DFT results

Calculations on Al9Ni3La(01-12) surface [No. 155] (outermost layer half a layer of LaAl, subsurface Al, Al and 2 Ni and, on the other side, outermost layer half a layer of LaAl, subsurface Al, Al and Ni2Al) with r2SCAN yield an average surface energy of 1.62 J/m² and a mean direction-averaged surface stress (tensile positive) of 1.3 N/m.
With r2SCAN, we obtain for Rh5La2B4(111) surface [No. 69] (outermost layer Rh, subsurface La and, on the other side, outermost layer La, subsurface B) an average surface energy of 1.80 J/m² and a mean direction-averaged surface stress (tensile positive) of 2.0 N/m.
With r2SCAN, we obtain for La4Ge3(211) surface [No. 220] (outermost layer La, subsurface La and Ge and, on the other side, outermost layer La, subsurface Ge) an average surface energy of 0.98 J/m² and a mean direction-averaged surface stress (tensile positive) of 0.7 N/m.
Calculations on TiLaAsO2(001) surface [No. 63] (outermost layer half a layer of O, subsurface Ti and, on the other side, outermost layer half a layer of O, subsurface LaAs) with r2SCAN yield an average surface energy of 1.21 J/m² and a mean direction-averaged surface stress (tensile positive) of 0.7 N/m.